Simulation summary

Compound, Space group, Case, Method, Remark, Result
3C-SiC, F-43m, "Te migration by the vacancy mechanism, path: the lowest for long-range travel, on Si's site, paired with a vacancy of Si, charge 0", r2SCAN meta-GGA, depends on the cell's size; not checked against measurements, "migration barrier 5.17 eV; activation volume for migration (positive when the barrier increases with pressure) 11.7 Å^3; minimum ∂E_m/∂ε_biax over orientations, (001) plane, tensile strain positive -352 meV/%; rate of change of the diffusion barrier with equibiaxial tensile strain in the (001) plane, highest value over orientations -23 meV/%; minimum strain derivative of the migration barrier over orientations, uniaxial stress along [110] (tensile strain positive) -192 meV/%; maximum strain derivative of the migration barrier over orientations, uniaxial stress along [110] (tensile strain positive) 54 meV/%"
VN, P6̄m2, "Mg diffusion by exchange with a vacancy, replacing vanadium, with a vanadium-site vacancy as its partner", r2SCAN meta-GGA, not checked against measurements; a structure wasn't relaxed in its final electronic state; activation energies built on it missed their lab check, migration barrier within the (001) plane 2.53 eV; upper limit on the migration energy for diffusion in all three dimensions 3.11 eV; energy of the highest solute–vacancy exchange transition state above the lowest-energy solute–vacancy pair 1.04 eV
NbN, P6̄m2, Li interstitial migration, RPBE on r2SCAN geometries, not checked against measurements, "migration barrier in all three dimensions 4.72 eV; formation energy of the highest transition state for Li migration, referenced to bulk Li 7.42 eV"
HfB₂, P6/mmm, vanadium interstitial migration, RPBE on r2SCAN geometries, not checked against measurements, "migration barrier within the (001) plane 1.60 eV; migration barrier in all three dimensions 1.62 eV; energy cost of the true interstitial over the most stable form, where it replaces a host atom on its site 0.71 eV; direct interstitial hopping barrier (no intermediate substitutional configuration) 0.90 eV"
Mo₃Al, Pm3̄n, "Os diffusion by exchange with a vacancy, replacing molybdenum, with a molybdenum-site vacancy as its partner", RPBE on r2SCAN geometries, not checked against measurements; an upper bound; activation energies built on it missed their lab check, E_m along [100] 3.23 eV; upper limit on the migration energy for diffusion in all three dimensions 3.27 eV; energy of the highest solute–vacancy exchange transition state above the lowest-energy solute–vacancy pair 2.29 eV
W, Pm3̄n, "Ge diffusion by exchange with a vacancy, replacing tungsten, with a tungsten-site vacancy as its partner", r2SCAN meta-GGA, not checked against measurements, "migration barrier in all three dimensions 2.99 eV; energy of the highest solute–vacancy exchange transition state above the lowest-energy solute–vacancy pair 1.49 eV; vacancy–solute binding energy, positive for attraction 0.47 eV"
diffusion of the pair of substitutional S and a vacancy on Al sites along the coincidence interface of Al3Sc(111) with O-terminated α-quartz SiO2(0001), -, "matched at 3:4 surface cells, rotated by 30°, SiO2 strained by 1.7% and 1.7%", DFT (PBEsol), the same calculation in r2SCAN missed its lab check; an idealized interface; a lower structure may exist, "activation energy for migration along [101̄] 2.91 eV; activation energy for migration along [1̄21̄] 2.91 eV; migration barrier along the easiest direction, referenced to bulk 1.56 eV; migration barrier in the easiest direction minus the bulk's, plus the segregation energy -2.25 eV"
Ru₂Al₃, I4/mmm, "Sn diffusion by exchange with a vacancy, from substitutional Sn on the Ru sublattice plus an Ru vacancy, the most stable pair having Sn on an Al site", r2SCAN meta-GGA, not checked against measurements; an upper bound; activation energies built on it missed their lab check, migration barrier within the (001) plane 3.64 eV; upper limit on the migration energy for diffusion in all three dimensions 6.70 eV; energy of the highest solute–vacancy exchange transition state above the lowest-energy solute–vacancy pair 2.70 eV